First-principles data

an adlayer of Cp on Si-terminated C54-TiSi2(111), 1.82 nm² cell
functional: r2SCAN+rVV10//rev-vdW-DF2
remark: not checked against measurements; the surface itself rearranges; at best metastable in rev-vdW-DF2
integral formation energy per adsorbate at 5.5 nm⁻², CH$_{4}$(g)/H$_{2}$(g) references: 6.94 eV